First-principles data

Task: estimate the DFT-r2SCAN result for a complex of an interstitial H atom and a F dopant on an O site (H_i–F_O) in α-quartz silica (charge 0, C1 symmetry, atom: the defect's H, with 1 Si as neighbours).
Answer: ωE (stiffest axis, all other atoms clamped) 2477 1/cm, single-atom vibrational frequency along the axis of intermediate stiffness with all other atoms frozen 931 1/cm and ν̃_E (softest axis, all other atoms fixed) 892 1/cm

Q: What does DFT-r2SCAN give for a complex of a Ge dopant on a Si site and a C dopant on a Si site (Ge_Si–C_Si) in β-silicon nitride (charge 0, Cs symmetry, atom: the defect's C, with 4 N as neighbours)?
A: The ωE (stiffest axis, all other atoms clamped) is 791 1/cm, the single-atom vibrational frequency along the axis of intermediate stiffness with all other atoms frozen is 783 1/cm and the ν̃_E (softest axis, all other atoms fixed) is 735 1/cm.